Computed values

We ran AM05 on CoS (cobalt(II) sulfide) (P$\bar{3}$m1) and found that its electronic density of states near the Fermi level (within about 0.4 eV) is 0.883 states/eV per atom.
When a (101) film of PtAl4Ge (about 14 Å thick (on the ordered crystal's own axes), with In for the outermost Al) is calculated with PBEsol, the electron work function is 4.08 eV.
When a (010) slab of TlHgCl$_3$ (Pnma) (4.3 Å thick film) is calculated with HISS (remark: doubtful: it includes the strain energy of another functional's geometry), the surface energy σ is 0.08 J/m2.
We ran HSE06 on a (001) film of LuVO4 (about 8 Å thick (on the ordered crystal's own axes), with S for the outermost O) and found that its electron affinity (EA) is 5.29 eV.
We ran r2SCAN on substitutional Se on the Br site in RbCaBrI$_2$ (P2$_1$/m) (site fraction 1/6) and found that its total magnetization of the cell is 1 μ_B.
When a (100) slab of Ca$_2$CdAsBi (Cmc2$_1$) (6.7 Å thick film) is calculated with r2SCAN, the ionisation energy is 4.05 eV.
When substitutional Na on the Mg site in MgVO$_2$ (I4$_1$/amd) (site fraction 1/8) is calculated with HLE17 (remark: doubtful: the moment doesn't fit the electron count, so bands are partly filled on this k-mesh), the total magnetization of the cell is 9.374 μ_B and the maximum local spin moment is 2.697 μ_B.
When ordered Bi$_4$Se$_{2.5}$S$_{0.5}$ (C2/m) is calculated with r2SCAN+D3(BJ), the calculated E$_{gap}$ is 0.00 eV.